1. amorphous SiO2, reaction Si-O + CH3OH → Si-OCH3 + H-O of one molecule with one Si-O bond, at one 1.62 Å bond picked as typical, with the attacked Si bonded to 4 O, and the leaving O to 2 Si at an angle of 142° to the bond: PBE0-D3(BJ) on r2SCAN+rVV10 geometries (remark: the same calculation in r2SCAN+rVV10 missed its lab check on reaction energies; a learned potential made the glass) reaction energy (from the free gas and the empty glass, negative if favourable) 0.66 eV
2. 1,3-CHD* → cyclo[CH2CHCHCHCHCH]* + H* on the Ir(111) surface, chd: 1,3-cyclohexadiene: harmonic transition-state theory on RPBE//rev-vdW-DF2 log10 of the forward rate constant in s⁻¹ (200 °C) 7.9, log10 of the forward rate constant in s⁻¹ (300 °C) 8.8, log10 of the forward rate constant in s⁻¹ (400 °C) 9.4, log10 of the backward rate constant in s⁻¹ (300 °C, per site at unit coverages) 4.6, log10 of the reaction probability per collision from the gas (300 °C) -3.1
3. Cl-adsorbed Ag(111) (θ = 6.9 Cl/nm², initially adsorbate-free surface), reaction Cl(g) → Cl(surface), cell area 0.86 nm²: r2SCAN+rVV10 (remark: this method missed its lab check) mean reaction energy (from zero up to this coverage) -3.14 eV
4. an extra Ru atom in amorphous Ga2O3, charge +3, mean over cells: DD-PBE0 on r2SCAN geometries (remark: not checked against measurements; a learned potential made the glass; a saddle is unconfirmed; a lower path may be missing) barrier to migrate 10 Å from its lowest site 4.69 eV